Simulation summary

With rev-vdW-DF2 on r2SCAN+rVV10 geometries, we obtain for a single S atom on a freestanding h-BN monolayer with one N vacancy (the relaxed defect's two sides differ, and one is called the upper) (remark: r2SCAN+rVV10 missed the one such barrier measured; partly strain, at r2SCAN+rVV10's lattice constant) an ETS for permeation (relative to the free atom) of -3.95 eV and an energy relative to an adatom on the pristine sheet (at the transition state for passing through) of -2.98 eV.
With RPBE on r2SCAN+rVV10 geometries, we obtain for a single Re adatom on free-standing monolayer h-BN containing a B monovacancy with its 3 edge atoms substituted by O (remark: the same calculation in r2SCAN+rVV10 missed its lab check; the top is a crossing of two electronic states; a second code binds it more weakly) an energy at the penetration transition state, referenced to the free atom of 2.13 eV.
With HSE06+rVV10 on r2SCAN+rVV10 geometries, we obtain for one tin atom on an unsupported 1H-WS2 monolayer with two neighbouring columns of sulfur removed (remark: the same calculation in r2SCAN+rVV10 missed its lab check) an energy at the penetration transition state, referenced to the free atom of -0.78 eV and a transition-state energy of through-layer migration, adatom on the pristine layer as reference of 0.21 eV.
With HSE06+rVV10 on r2SCAN+rVV10 geometries, we obtain for one W atom on a free-standing pristine TiS2 monolayer with the octahedral 1T structure (remark: the same calculation in r2SCAN+rVV10 missed its lab check) an energy at the penetration transition state, referenced to the free atom of -4.56 eV.
Calculations on one Sr atom on free-standing pristine monolayer 1T-ZrS2 with HSE06+rVV10 on r2SCAN+rVV10 geometries (remark: the same calculation in r2SCAN+rVV10 missed its lab check; may not be converged) yield an energy at the penetration transition state, referenced to the free atom of 1.79 eV.
With RPBE-D3(0) on r2SCAN+rVV10 geometries, we obtain for a single Se atom on a freestanding 1H-WS2 monolayer with one S vacancy in the top surface (remark: r2SCAN+rVV10 missed the one such barrier measured; bonds of the sheet break open; the guest pulls one of the sheet's atoms from its place; partly strain, at r2SCAN+rVV10's lattice constant) an ETS for permeation (relative to the free atom) of 3.11 eV.
With RPBE on r2SCAN+rVV10 geometries, we obtain for one Au atom on substrate-free graphene with a V6 hole (one C6 ring removed) and one F attached to each of its 6 rim atoms (remark: the same calculation in r2SCAN+rVV10 missed its lab check) an energy at the penetration transition state, referenced to the free atom of 2.10 eV and a transition-state energy of through-layer migration, adatom on the pristine layer as reference of 1.89 eV.
With rev-vdW-DF2 on r2SCAN+rVV10 geometries, we obtain for one Li atom on free-standing monolayer 1H-MoSe2 with a vacancy of one Mo and all its six Se neighbours (remark: the same calculation in r2SCAN+rVV10 missed its lab check; the top is a crossing of two electronic states; the empty opening is metastable) an energy at the penetration transition state, referenced to the free atom of -3.16 eV and a transition-state energy of through-layer migration, adatom on the pristine layer as reference of -1.76 eV.
Calculations on one Br atom on free-standing monolayer h-BN with a divacancy with HSE06-D3(BJ) on r2SCAN+rVV10 geometries (remark: r2SCAN+rVV10 missed the one such barrier measured; bonds of the sheet break open; partly strain, at r2SCAN+rVV10's lattice constant) yield an ETS for permeation (relative to the free atom) of -2.94 eV, an energy relative to ½ Br2 (at the transition state for passing through) of -1.79 eV and an energy relative to an adatom on the pristine sheet (at the transition state for passing through) of -2.52 eV.
Calculations on one Hf atom on free-standing pristine monolayer 1T-TiS2 with HSE06+rVV10 on r2SCAN+rVV10 geometries (remark: the same calculation in r2SCAN+rVV10 missed its lab check) yield an energy at the penetration transition state, referenced to the free atom of -5.22 eV.
Calculations on one Fe atom on free-standing monolayer 1H-MoS2 with Nb in place of one Mo with HSE06+rVV10 on r2SCAN+rVV10 geometries (remark: the same calculation in r2SCAN+rVV10 missed its lab check; the path crosses beside the opening) yield an energy at the penetration transition state, referenced to the free atom of 0.02 eV and a transition-state energy of through-layer migration, adatom on the pristine layer as reference of 1.06 eV.
Calculations on Hf (single atom) / free-standing pristine 1L 1H-MoTe2 with RPBE on r2SCAN+rVV10 geometries (remark: the same calculation in r2SCAN+rVV10 missed its lab check; the top is a crossing of two electronic states) yield an energy at the penetration transition state, referenced to the free atom of -0.97 eV.